Computed values

crystal	space group	case	theory	result
zinc aluminate spinel	-	-0.75% uniaxial strain along [111]	optB86b-vdW	calculated smallest direct gap 4.009 eV
trigonal MgPbZnSe3	P3m1	-	MACE-MPA-0 (machine-learned potential)	energy of formation -0.76 eV per atom